DFT results

Crystal; Case; Functional; Remark; C_Q(⁷¹Ga) [MHz]; Quadrupole asymmetry parameter η
low-density amorphous structure of InGaZnO4 at 4.75 grams per cubic centimetre; "Ga atom (bonded to 4 O; 3.28 Å from the defect) at an O vacancy holding one H (charge +1; as H on metal; the missing O was bonded to 2 In and 1 Ga; nearest metals Ga at 1.8 Å, In at 2.3 Å, In at 2.7 Å, Zn at 3.2 Å and In at 3.5 Å)"; r²SCAN; "such values missed their lab check; a learned potential made the glass; the sign means little, as η is near 1"; -20.4; 0.95